Computed values

CsMnCrF₆ (Imma)
functional: the RPA on the spins' coupling (on r2SCAN+U's orbitals)
RPA energy difference ΔE = E(AFM) − E(FM): -6 meV per magnetic atom

Mn₂FeCr₃O₈ (R3̄m)
functional: the RPA on the spins' coupling (on r2SCAN+U's orbitals)
RPA energy difference ΔE = E(AFM) − E(FM): -62 meV per magnetic atom

Sr2NiMoO6 (I4/m)
functional: the RPA on the spins' coupling (on r2SCAN+U's orbitals)
RPA energy difference ΔE = E(AFM) − E(FM): -14 meV per magnetic atom

Fe₁₁Ti₅O₂₄ (P1)
functional: the RPA on the spins' coupling (on r2SCAN+U's orbitals)
RPA energy difference ΔE = E(AFM) − E(FM): -95 meV per magnetic atom

Mn2Te3O8 (C2/c)
functional: the RPA on the spins' coupling (on r2SCAN+U's orbitals)
RPA energy difference ΔE = E(AFM) − E(FM): -9 meV per magnetic atom

Mn3W(PO4)6 (R3)
functional: the RPA on the spins' coupling (on r2SCAN+U's orbitals)
RPA energy difference ΔE = E(AFM) − E(FM): -9 meV per magnetic atom

Ba₂Ag₂VF₁₂ (P1̄)
functional: the RPA on the spins' coupling (on r2SCAN+U's orbitals)
RPA energy difference ΔE = E(AFM) − E(FM): -10 meV per magnetic atom
RPA superexchange coupling across one anion: -7.8 meV

MgFeCrO4 (Imma)
functional: the RPA on the spins' coupling (on r2SCAN+U's orbitals)
RPA energy difference ΔE = E(AFM) − E(FM): -34 meV per magnetic atom